Simulation summary

## L12 TiRh3, Ca_Rh center, 1 in 24
r2SCAN+SOC results
density of states within about 0.4 eV of the Fermi level: 0.828 states/eV per atom

## tetragonal CrMnPd6 intermetallic (space group P4/mmm), Zn_Mn center, 1 in 4
DFT-r2SCAN results
substitution energy: 0.09 eV

## orthorhombic Y3AlO6 (yttrium aluminum oxide) (space group Cmc21), Cd_Al center, 1 in 4
HSE12 results
calculated widest gap near the Fermi level: 3.183 eV
calculated gap between filled and empty levels: 2.646 eV
net spin moment of the cell: 1 μB
largest spin moment on one atom: 0.580 μB

## monoclinic Sr2CaPt7Al2 intermetallic (space group C2/m), Ge_Al center, 1 in 6
MACE-MPA-0 (machine-learned potential) results
substitution energy: 0.92 eV